Simulation summary

| Formula | Symmetry | Method | Result |
|---|---|---|---|
| orthorhombic HfTaB3 | Cmcm | r²SCAN | atomic volume 10.4 Å^3/atom |
| monoclinic ordered AgAlTe0.5Se1.5 | C2 | r²SCAN+rVV10 | atomic volume 25.7 Å^3/atom |
| monoclinic BiCrO4 | P2_1/c | HSE06 | computed VBM–CBM gap 2.10 eV |
| monoclinic Tl3Sr2PaO6 | C2/m | r²SCAN shifted to the HSE06 gap | index of refraction at 589 nm for light polarized perpendicular to the ab-plane 2.44; a-axis refractive index at 589 nm 2.50; refractive index along the b axis at 589 nm 2.51 |
| tetragonal BaAu2Sn2 | I4/mmm | r²SCAN | reflectance at 450 nm 57 %; reflectance at 550 nm 54 %; reflectance at 633 nm 51 %; reflectance at 650 nm 50 % |
| Ba2Pd5Sn3 | Ibam | r²SCAN | number of 5p electrons per tin atom in filled states 2.9; centre of gravity of the occupied Sn 5p states with respect to the Fermi energy -2.79 eV |
| triclinic CuIrF6 | P-1 | r²SCAN+U | spin splitting between the valence band edges 0.24 eV; CBM offset between the two spin channels 2.15 eV |
| cubic TaTl3Po4 | I-43m | r²SCAN shifted to the HSE06 gap+SOC | linear absorption coefficient (direct transitions, 589 nm) 41 per μm; theoretical maximum power conversion efficiency of a 0.5 μm thick solar cell from direct absorption 26.5 % |
| monoclinic ordered K1.5Na0.5TcO4 | C2/m | r²SCAN | largest sphere-integrated spin magnetisation 0.41 μ_B |
| KCeCu2Cl8 | P-1 | r²SCAN+U | average electron effective mass 10.00 m_e |
| K3Ce2PaSe6 | C2/m | r²SCAN+rVV10 | number of 3p electrons per potassium atom in filled states 6.0; centre of gravity of the occupied K 3p states with respect to the Fermi energy -15.40 eV; number of 5d electrons per cerium atom in filled states 1.7; number of 4f electrons per cerium atom in filled states 1.3; centre of gravity of the occupied Ce 4f states with respect to the Fermi energy -0.90 eV; number of 6d electrons per protactinium atom in filled states 2.3 |
| hexagonal RbYTe2 | P6_3/mmc | HSE06 | computed direct gap Eg^dir 2.91 eV; computed band-gap energy (incl. SOC) 1.72 eV; computed minimum direct band gap with spin-orbit coupling 2.63 eV |